Calculated properties

We ran r2SCAN on r2SCAN+rVV10 geometries on an N atom (in C4H14N3Ti; bonded to 2 C and Ti; accepting an H bond from N; one of 2 alike) of the adsorbed product of the step N-Ti(NMe2)3* + NH3 → N-Ti(NH2)(NMe2)2* + HNMe2 (earlier: Ti(NMe2)4 binds at N-H and loses NMe2 as HNMe2) on β-Si3N4(0001) with 6.0 NH2 and 6.0 NH per nm² (coverage 0.67 per nm²) (remark: the product may have lower forms) and found that its ground-state QTAIM charge of N is -1.27 e, its q_Bader(N) with the core hole (hole charge included) is -1.20 e, its screening electrons gained by the adsorbate with the core hole (Bader count, which overstates charge transfer) is 0.18 and its spread of initial-state N 1s binding-energy shifts over like sites (maximum minus minimum) is 0.08 eV.